Simulation summary

formula & case & functional & remark & result \\
\hline
otherwise clean silicon (001)-(2×1) surface & reaction SiH2* → SiH* + H* (decomposition of an adsorbed fragment; the group's H moves to a surface Si atom that is two bonds from its site) bridging the two atoms of one dimer (Si and Ge), 2.36 nm² cell & r²SCAN+rVV10 & not checked against measurements; the path was followed in a higher electronic state & energy of reaction 0.02 eV \\
the reaction Rh(PF3)2* + AlH3Cl* → RhH(PF3)2* + AlH2Cl* on Al/Rh-terminated RhAl(110) & - & RPBE//rev-vdW-DF2 & this method puts whole depositions too far uphill & reaction energy E$_{rxn}$, non-interacting separate adsorbates -0.36 eV \\
reaction Ti(N(CH3)2)2Cl2* → Ti(N(CH3)2)2Cl* + Cl* on Al-terminated γ-TiAl(110) & - & optB88-vdW//rev-vdW-DF2 & this method puts whole depositions too far uphill & reaction energy E$_{rxn}$, non-interacting separate adsorbates 0.26 eV \\
amorphous Al$_2$O$_3$ film surface with an areal OH density of 7.2/nm² & reaction [C6H6N]* + MoOF4 → F* + [C6H6N]MoOF3 at a full inhibitor layer of aniline (bound by aniline + OH* → C6H6N* + H2O; 4.5 per nm²), less one molecule per cell,, 1.11 nm² cell & optB88-vdW//r²SCAN+rVV10 & not checked against measurements; one patch of a glass that a learned potential made; the slab has a lower form & overall energy change of reaction from isolated reactants to isolated products -0.09 eV \\
methylated amorphous SiO2 (a model of SiOCH), with 2.8 Si-CH3 and 1.4 OH per nm² & reaction [C4H6O2]H* + RuO4 → [C4H6O2]ORuO2(OH)* at a full inhibitor layer of butanoic acid (bound by nPrCOOH + OH* → C4H7O2* + H2O; 0.7 per nm²), 1.45 nm² cell & HSE06-D3(BJ)//r²SCAN+rVV10 & not checked against measurements; one patch of a glass that a learned potential made; the slab may have a lower form & reaction energy from the separated reactants to the adsorbed products -1.80 eV \\
bare Ru(0001) & reaction [C6H17N2Si]* + TiCl4 → Cl* + [C6H17N2Si]TiCl3* at a full inhibitor layer of bis(dimethylamino)dimethylsilane (bound by SiMe2(NMe2)2 → SiC6H17N2* + ½ H2; 1.9 per nm²), 1.57 nm² cell & rev-vdW-DF2//r²SCAN+rVV10 & not checked against measurements & reaction energy from the separated reactants to the adsorbed products -0.58 eV \\
the reaction SiH3SiHSiH3* → SiH3SiH* + SiH3* on Si-terminated ZrSi2(021) (axes c < a < b) & - & rev-vdW-DF2 & not checked against measurements; a bond is so stretched that an adsorbate may be little more than its pieces & reaction energy E$_{rxn}$, non-interacting separate adsorbates -0.92 eV \\
amorphous HfO$_2$ film surface with an areal OH density of 6.7/nm² & reaction O-H* + Hf(NMe2)4 → O-Hf(NMe2)3* + HNMe2 (Hf(NMe2)4 = tetrakis(dimethylamido)hafnium) at a full inhibitor layer of 3-hexyne (bound by hexyne + H* → C6H11*; 2.5 per nm²), 1.19 nm² cell & HSE06-D3(BJ)//r²SCAN+rVV10 & not checked against measurements; a surface atom is drawn up, over an unknown barrier; one patch of a glass that a learned potential made & reaction energy from the separated reactants to the adsorbed products 0.05 eV; overall energy change of reaction from isolated reactants to isolated products 0.39 eV \\
dissociation of adsorbed ZnBr into adsorbed Zn and Br on Mo(110) & - & rev-vdW-DF2 & this method puts whole depositions too far uphill & reaction energy E$_{rxn}$, non-interacting separate adsorbates -0.63 eV \\
bare TiN(100) & reaction Ru(EtCp)2 → Ru(EtCp)* + EtCp* (Ru(EtCp)2 = bis(ethylcyclopentadienyl)ruthenium), 1.16 nm² cell & r²SCAN+rVV10 & not checked against measurements & reaction energy from the separated reactants to the adsorbed products -1.98 eV \\
decomposition of chemisorbed or physisorbed PH$_2$ to surface-bound PH and H on Ni/Si-terminated NiSi(111) & - & r²SCAN+rVV10//rev-vdW-DF2 & not checked against measurements & reaction energy E$_{rxn}$, non-interacting separate adsorbates -0.66 eV \\
reaction Mo((CH3)3CN)(NH3)* → Mo((CH3)3CN)(NH2)* + H* on Mo/N-terminated β-Mo2N(001) & - & rev-vdW-DF2 & this method puts whole depositions too far uphill; the program warned about an electronic state & reaction energy E$_{rxn}$, non-interacting separate adsorbates -1.47 eV \\
reaction AlH2(Me-amd)* → AlH(Me-amd)* + H* on Al/Ir-terminated IrAl(110) & Me-amd: N,N'-dimethylacetamidinate & r²SCAN+rVV10//rev-vdW-DF2 & this method puts whole depositions too far uphill; a bond is so stretched that an adsorbate may be little more than its pieces & reaction energy E$_{rxn}$, non-interacting separate adsorbates -0.12 eV \\
SiH$_2$Cl$_2$(a) → SiHCl$_2$(a) + H(a) on the Cu(111) facet & - & optB88-vdW//rev-vdW-DF2 & not checked against measurements & reaction energy E$_{rxn}$, non-interacting separate adsorbates -0.41 eV \\
amorphous Si2N2O & reaction Si-N + H2 → Si-H + H-N of one molecule with one Si-N bond, at one 1.69 Å bond picked as typical, with the attacked Si bonded to 1 O and 3 N, and the leaving N to 3 Si at angles of 90° and 156° to the bond & r²SCAN on r²SCAN+rVV10 geometries & the same calculation in r2SCAN+rVV10 missed its lab check on reaction energies; a learned potential made the glass; the attacked bond doesn't fully break & reaction energy relative to the gas-phase molecule and the pristine glass (negative = exothermic) 2.28 eV \\
loss of one Br ligand from Al(CH$_3$CH(CH$_2$)CH$_3$)Br$_2$* to form Al(CH$_3$CH(CH$_2$)CH$_3$)Br* and Br* on Al$_3$Ta(110) with Al termination & - & optB88-vdW//rev-vdW-DF2 & this method puts whole depositions too far uphill & reaction energy E$_{rxn}$, non-interacting separate adsorbates 0.39 eV \\
CH$_3$NCH$_2$(a) → CH$_2$NCH$_2$(a) + H(a) on the Ir(111) facet & - & r²SCAN+rVV10//rev-vdW-DF2 & not checked against measurements & reaction energy E$_{rxn}$, non-interacting separate adsorbates 0.10 eV \\
dissociation of adsorbed N2H4 into adsorbed NH2NH and H on NH-precovered Rh(211) (9.4 NH per nm²) & 1.07 nm² cell & optB88-vdW//rev-vdW-DF2 & not checked against measurements & reaction energy E$_{rxn}$, non-interacting separate adsorbates -0.10 eV \\
the reaction CNH2* → NH2* + C* on Si-terminated tetragonal MoSi2(112) & - & RPBE//rev-vdW-DF2 & not checked against measurements; the surface itself rearranges & reaction energy E$_{rxn}$, non-interacting separate adsorbates -0.29 eV \\
amorphous La2Si2O7 & reaction La-O + H2O → La-OH + H-O of one molecule with one La-O bond, at one 2.36 Å bond picked for a low product, with the attacked La bonded to 7 O, and the leaving O to 3 La at angles of 109° and 110° to the bond & rev-vdW-DF2 on r²SCAN+rVV10 geometries & the same calculation in r2SCAN+rVV10 missed its lab check on reaction energies; a learned potential made the glass; other bonds change too; the search is unsure in glasses with a metal; the molecule falls apart with no barrier; the attacked bond doesn't fully break & reaction energy relative to the gas-phase molecule and the pristine glass (negative = exothermic) -1.73 eV \\
W(110) with 0.9 F per nm² on its terrace & etch step *WF + *F → WF2(g) (the W is an adatom, and takes F from the terrace), 1.13 nm² cell & RPBE//r²SCAN+rVV10 & not checked against measurements; its electronic state is in doubt & reaction energy to the separated products 5.13 eV; desorption energy (E$_{des}$) of the gas-phase product 5.22 eV \\
AlN(0001) with three NH$_2$ and one NH$_3$ per four surface Al atoms & reaction N-H* + Mo(C6H6)2 → N-Mo(C6H6)(C6H6·H)*, 1.00 nm² cell & rev-vdW-DF2//r²SCAN+rVV10 & not checked against measurements; a structure isn't fully relaxed; the polar slab has an unscreened field & reaction energy from the separated reactants to the adsorbed products 1.61 eV \\
decomposition of chemisorbed or physisorbed H$_2$O to surface-bound OH and H on Co/Si-terminated CoSi$_2$(110) & - & RPBE//rev-vdW-DF2 & not checked against measurements & reaction energy E$_{rxn}$, non-interacting separate adsorbates -0.56 eV \\
organosilicate glass (SiCOH) with 25% of its bridges as Si-CH$_2$-Si (Si$_{32}$C$_{16}$O$_{48}$H$_{32}$ model) & reaction Si-O + HBr → Si-Br + H-O of one molecule with one Si-O bond, at one 1.64 Å bond picked for a low transition state, with the attacked Si bonded to 3 O and 1 C, and the leaving O to 2 Si at an angle of 135° to the bond & PBE0-D3(BJ) on r²SCAN+rVV10 geometries & the same calculation in r2SCAN+rVV10 missed its lab check on reaction energies; the glass is a bond-switching model & reaction energy relative to the gas-phase molecule and the pristine glass (negative = exothermic) 0.31 eV \\
dissociation of adsorbed CH$_3$C(CH$_2$)CCH into adsorbed CH$_2$C(CH$_2$)CCH and adsorbed H on the Ru/Si-terminated (110) surface of CsCl-type RuSi & - & rev-vdW-DF2 & not checked against measurements & reaction energy E$_{rxn}$, non-interacting separate adsorbates 0.76 eV \\
otherwise bare Si$_{0.75}$Ge$_{0.25}$(001)-2×1 & reaction Cl* + H* → HCl(g) (recombinative desorption) at the two atoms of one dimer (Si-Cl and Si-H), 2.41 nm² cell & RPBE//r²SCAN+rVV10 & not checked against measurements; one random arrangement of the alloy; the surface rearranged as it relaxed & reaction energy to the separated products 2.27 eV; energy change of reaction up to the adsorbed products 2.24 eV; E$_{des}$ of the gaseous product 0.04 eV \\
Nb(110) with 0.8 F per nm² on its terrace & etch step *NbOF + *F → NbOF2(g) (the Nb is an adatom, and takes F from the terrace), 1.23 nm² cell & RPBE//r²SCAN+rVV10 & not checked against measurements & ΔE to the adsorbed final state, prior to desorption 0.52 eV \\
elementary step Ni(PF$_3$)* → Ni* + PF$_3$* on the Al/Ni-terminated NiAl(110) slab & - & optB88-vdW//rev-vdW-DF2 & this method puts whole depositions too far uphill & reaction energy E$_{rxn}$, non-interacting separate adsorbates 0.40 eV \\
the reaction NHN* → NH* + N* on Ni(111) & - & r²SCAN+rVV10//rev-vdW-DF2 & not checked against measurements & reaction energy E$_{rxn}$, non-interacting separate adsorbates -1.53 eV \\
Cu$_2$O(100) model of the Cu native oxide, with 5.6 bridging OH sites per nm² & reaction Ru(PhEt)(Et-chd) → Ru(PhEt)* + Et-chd (Ru(PhEt)(Et-chd) = (1-ethyl-1,4-cyclohexadiene)(ethylbenzene)ruthenium), 1.43 nm² cell & optB88-vdW//r²SCAN+rVV10 & not checked against measurements & overall energy change of reaction from isolated reactants to isolated products 0.87 eV \\
the reaction C2H2* → CHC* + H* on Si-terminated PtSi(011) (axes b < a < c) & - & r²SCAN+rVV10//rev-vdW-DF2 & not checked against measurements & reaction energy E$_{rxn}$, non-interacting separate adsorbates 0.61 eV \\
scission of Ni(CH$_2$CHCH$_2$)$_2$* into Ni(CH$_2$CHCH$_2$)(CH$_2$CCH$_2$)* and H* on the (100) face of the δ phase of Ni$_2$Si terminated by Ni (axes b < a < c) & - & RPBE//rev-vdW-DF2 & this method puts whole depositions too far uphill & reaction energy E$_{rxn}$, non-interacting separate adsorbates 0.19 eV \\